Simulation summary

[r²SCAN+rVV10] CuIn2Se4 in I-4: signed spin polarisation of the current (majority +, minority −) = 0.00 %, Fermi velocity (RMS average) = 3.15 10⁵ m/s, lowest Drude plasma frequency in any crystal direction = 2.54 eV, resistivity–MFP product = 24.6 10⁻¹⁶ Ω m², resistivity–mean free path product along the most favorable axis = 24.4 10⁻¹⁶ Ω m², resistivity–mean free path product along the least favorable axis = 25.1 10⁻¹⁶ Ω m²